Computed values

crystal; system; method; remark; result
SiF3–CH3 + H3O⁺(aq) (Si–C acid hydrolysis, low-k OSG cluster model); associative pathway, 2 additional explicit waters, etchant concentration 1 mol/L; ωB97M-V/SMD//B3LYP-D4; "this method missed its lab check; probably too high, as the hydronium must stay beside the bond"; "Gibbs energy barrier at 25 °C (largest rise from the reactants or any minimum reached first) 186.5 kJ/mol; log10 of the Eyring rate per bond in s⁻¹ (25 °C, 1 mol/L of etchant) -19.9; log10 of the second-order Eyring rate constant per bond in L mol⁻¹ s⁻¹ (25 °C, dilute limit) -19.9"
Si–O bond cleavage in Si(OH)F2-OSiH3 (a cluster model of SiO2) by H2O2 in aqueous solution with the reagent's O–O bond left intact; associative alternative to the lowest reaction path identified, at 1 M etchant with 3 more explicit waters; DLPNO-CCSD(T)/CBS//B3LYP-D4 plus ωB97M-V/SMD solvation; this method missed its lab check; Gibbs energy barrier at 25 °C (largest rise from the reactants or any minimum reached first) 78.5 kJ/mol